Computed values

compound, functional, remark, reaction threshold energy from thermochemistry at 0 K [eV]
the gas-phase dissociative electron attachment e⁻ + GeF3 → GeF2⁻ + F, B2GP-PLYP-D3(BJ)//ωB97X-D3(BJ), not checked against measurements, 2.13
the gas-phase dissociative ionization e⁻ + SiHMe3 → SiMe3 + H⁺ + 2 e⁻, CCSD(T)//ωB97X-D3(BJ), not checked against measurements, 17.61